Computed values

With r2SCAN on HSE06 geometries, we obtain for P at the Ga position in gallium monoarsenide (charge +1, spin 1/2, about C3v symmetry, nucleus: As with 4 Ga at 2.45 Å, 7.99 Å from the atom with the most spin, mean of 6 alike) a net unpaired spin inside the atomic Voronoi polyhedron of 0.003 electrons.
Calculations on the gas-phase dissociation MoCp(CO)3⁺ → MoCp(CO)2 + CO⁺ with ωB97M-V//ωB97X-D3(BJ) (remark: not checked against measurements) yield an energy change on dissociation at 0 K of 9.01 eV.
Calculations on a single Mo adatom on one layer of pseudomorphic W on Ru(0001) with DFT (PBEsol) (remark: not checked against measurements; the added element's arrangement is assumed) yield a lowest-barrier direction's hop activation energy of 0.289 eV.
Calculations on the reaction [C4H12NSi]* + Ru(tmm)(CO)3 → [C4H12NSi]Ru(tmm)(CO)2* + CO (Ru(tmm)(CO)3 = tricarbonyl(trimethylenemethane)ruthenium) at a full inhibitor layer of bis(dimethylamino)dimethylsilane (bound by SiMe2(NMe2)2 + H* → SiC4H12N* + C2H7N; 1.8 per nm²), less one molecule per cell, on amorphous Al2O3 with 7.2 OH per nm² (1.11 nm² cell) with optB88-vdW//r2SCAN+rVV10 (remark: not checked against measurements; an unconfirmed saddle; one patch of a glass that a learned potential made; the slab has a lower form) yield a saddle-point energy relative to the isolated reactants of 1.06 eV and a surface reaction barrier starting from the adsorbed state of 2.02 eV.
Calculations on CH3CH2CH2* on Al-terminated Al3Ta(110) with rev-vdW-DF2 (remark: this method missed its lab check) yield a formation energy relative to CH4(g) and H2(g) of 1.55 eV.
Calculations on bcc Mo(211) under a thin melt-quenched Ta layer (layer of 25 atoms per nm², mean of 2 samples, 146 Å² surface cell) with r2SCAN + Boltzmann transport (remark: this method missed its lab check; a learned potential made the layer; so thin a layer can crystallize, which makes the result depend on the cell) yield a non-specularity 1 − p of electron scattering (0 if specular) of 0.682, a surface-scattering contribution to the resistivity–thickness product per surface, thick-film limit, averaged over current directions of 7.83 μΩ cm nm, a thickness-normalized surface resistivity contribution, Δρ·t per surface, thick film, [1-1-1] current direction of 6.36 μΩ cm nm and a thickness-normalized surface resistivity contribution, Δρ·t per surface, thick film, [01-1] current direction of 9.30 μΩ cm nm.
With r2SCAN + SOC + Boltzmann transport with a constant mean free path, we obtain for T1-pentamolybdenum trisilicide (r2SCAN-relaxed structure) (remark: the same calculation in r2SCAN missed its lab check) an apparent charge-carrier density from the modulus of the mean Hall constant at 295 K of 4.06 ×10²² cm⁻³ and a μH(295 K) per nm of mean free path of 0.950 cm²/(V s).
Calculations on Sn diffusing interstitially in beta-trisilicon tetranitride (P63/m, #176) (path: the lowest for long-range travel along one line, charge +2) with DFT (r2SCAN) (remark: not checked against measurements) yield a lowest principal value of the elastic dipole difference, saddle point minus orientation-averaged ground state (positive = expansive) of -0.1 eV, a middle principal value of the elastic dipole difference between the transition state and the orientational average of the ground state, positive for expansion of 0.5 eV and a maximum eigenvalue of the elastic dipole difference P_saddle − ⟨Pgs⟩, with ⟨ ⟩ the average over orientations (positive = expansive) of 0.5 eV.
Calculations on the reaction [C6H6N]* + Ru(tmm)(CO)3 → [C6H6N]Ru(tmm)(CO)2* + CO (Ru(tmm)(CO)3 = tricarbonyl(trimethylenemethane)ruthenium) at a full inhibitor layer of aniline (bound by aniline + OH* → C6H6N* + H2O; 4.2 per nm²) on amorphous HfO2 surface with an OH density of 6.7 nm⁻² (supercell area 1.19 nm², p_gas = 10 Pa) with transition-state theory on optB88-vdW//r2SCAN+rVV10 (remark: not checked against measurements; from a constrained structure, not a true saddle; one patch of a glass that a learned potential made; with estimated vibrations) yield a decadic logarithm of the rate coefficient in s⁻¹ for reaction out of the adsorbed state at 250 °C of -26.9.
With PBEsol ΔSCF on r2SCAN+rVV10 geometries, we obtain for a surface Al atom (bonded to 6 Ni and 2 Al, and to Cl of the adsorbate; 0.2 Å above the adsorbate-free surface's top heavy atom; one of 2 alike) beside intact adsorbed AlCl3 on pristine NiAl(110) (adsorbate coverage of 1.08 per nm²) (remark: its lab check passed, but had no case like this; its calibration, in a metal, may not carry over) an EB(Al 2p3/2) (EF = 0, calibrated to one experimental line) of 72.91 eV.
With ωB97M(2)//PBE0-D3(BJ), we obtain for the gas-phase reaction Si2Cl6 + HF → SiFCl3 + SiHCl3 (remark: not checked against measurements; the barrier from the reactants' complex may be much higher) a ΔH^‡ at 298 K for one step, referenced to isolated reactants of 179.9 kJ mol⁻¹.
Calculations on CaPdIn2 (Cmcm, #63) (r2SCAN-relaxed structure, a < c < b) with DFT (r2SCAN) yield an a-axis ρ₀λ figure of merit in the constant-mean-free-path approximation of 15.9 ×10⁻¹⁶ Ω m², a resistivity–mean free path product for transport along b, constant-λ approximation of 21.2 ×10⁻¹⁶ Ω m², a ρ₀λ product along c (constant mean free path approximation) of 12.4 ×10⁻¹⁶ Ω m² and a ρ0λ from the directionally averaged conductivity in the constant-mean-free-path approximation of 15.8 ×10⁻¹⁶ Ω m².
With TASK on r2SCAN geometries, we obtain for Zn-site-doped ZnO (P63mc, [B]/([B]+[Zn]) = 2.78%, N_B = 1.2×10²¹ cm⁻³) (periodic dopants in charge state q = 0, undoped lattice parameters from r2SCAN, w/o SOC) (remark: not checked against measurements) a Fermi level relative to the conduction band minimum of 1.120 eV.
Calculations on an O atom (bonded to 1 In, 1 Ga and 2 Zn at 1.86 to 2.24 Å) in amorphous In-Ga-Zn oxide (In:Ga:Zn = 2:1:3) (defect-free, quenched sample 2) with DFT (r2SCAN) (remark: such values missed their lab check; a learned potential made the glass) yield a ¹⁷O C_Q of -2.44 MHz and an asymmetry parameter η of the electric field gradient tensor of 0.41.
With ωB97M-V//ωB97X-D3(BJ), we obtain for the dissociative attachment of a free electron to BBr3 (gas phase, products BBr2⁻ and Br) (remark: not checked against measurements) a thermodynamic energy threshold E_thr at 0 K of 2.56 eV.
Calculations on F diffusing interstitially in cobalt metal (Fm-3m, #225) (FM) with PBEsol + harmonic transition-state theory on rescaled RPBE geometries and vibrations (remark: not checked against measurements; most of the impurity would be trapped at vacancies, so a measured diffusivity would be lower) yield a log10 of the diffusion coefficient in m²/s at 100 °C of -14.9, a log10 of the diffusion coefficient in m²/s at 400 °C of -11.2, a log10 of the diffusion coefficient in m²/s at 800 °C of -9.5, an Arrhenius activation energy Ea of diffusion at 400 °C of 0.61 eV and a log10 of the diffusion pre-exponential factor D0 (m²/s) at 400 °C of -6.6.
Calculations on substitutional Mn on Al sites at the Σ5 (310)[001] STGB in L1₂ Al3Sc (1.89 solute atoms/nm²) with DFT (r2SCAN) yield a shortest Mn-Al contact of 2.54 Å, a shortest Mn-Sc contact of 3.10 Å, a segregation-induced normal expansion of the grain boundary, relative to the undecorated boundary of -0.06 Å and a Mn solute magnetic moment of 3.08 Bohr magnetons.
Calculations on one Ti atom on a defect-free, freestanding hexagonal SiO2 bilayer with RPBE on r2SCAN+rVV10 geometries (remark: the same calculation in r2SCAN+rVV10 missed its lab check) yield a depth of the deepest binding site below the free-atom energy (positive if bound) of -0.05 eV and an energy at the top of the pass-through barrier, relative to the atom far from the sheet of 0.97 eV.
Calculations on a Mo monovacancy in Mo3Al (Pm-3n, #223) with LAK + defect scattering theory (remark: not checked against measurements) yield a dilute-limit defect resistivity per at.% of 47.1 μΩ cm per at.%.
Calculations on the RuCl3⁺ + F + 2e⁻ channel in electron ionization of gaseous RuFCl3 with B2GP-PLYP-D3(BJ)//ωB97X-D3(BJ) (remark: not checked against measurements; a ground state's spin is unsure) yield a thermodynamic energy threshold E_thr at 0 K of 12.59 eV.
Calculations on the reaction B-N + HF → B-F + H-N of one molecule with one B-N bond in Si28B24N54C8H10 model of amorphous SiBCN with 8 at.% hydrogen (one representative bond, d(B–N) = 1.43 Å, forming ∠B–N–B = 111° and 123°, attacked B bound to 3 N, leaving N to 3 B) with PBE0-D3(BJ) on r2SCAN+rVV10 geometries (remark: the glass is a bond-switching model; this glass's gap and easiest reactions may be those of defects; the attacked bond doesn't fully break) yield a calculated transition-state band gap at Γ of 4.11 eV and a calculated Eg(Γ) of the product cell of 4.11 eV.
Calculations on α-PbO2-structured TiO2 with 2 Ga replacing Ti and 1 vacant O site for every 12 formula units (lowest-energy configuration found, zero stress, space group P1) with r2SCAN+rVV10 (remark: not checked against measurements; the α-PbO2-type cell's phonons weren't tested) yield a min(a, b, c) of 4.524 Å, an intermediate unit-cell dimension of 4.900 Å, a largest lattice constant of 5.503 Å, a volume per formula unit of 30.50 Å^3 and a largest atomic shift from an ideal position of 0.36 Å.
Calculations on the reactant complex of the gas-phase reaction Si(CH3)2(N(CH3)2)2 + SiH3OH → Si(CH3)2(OSiH3)(N(CH3)2) + HN(CH3)2 (singlet; second reactant: a molecular model of a lone silanol, in its smallest model; surface modeled: silica) with ωB97M-V//ωB97X-D3(BJ) (remark: not checked against measurements) yield a ΔH(298 K) relative to separated reactants of -35.9 kJ mol⁻¹.
Calculations on the reaction MoO(acac)2(OH)* → MoO(acac)2* + OH* on Mo(110) (acac: acetylacetonate) with RPBE//rev-vdW-DF2 yield an ETS − EIS, with the adsorbed reactant as initial state of 0.56 eV.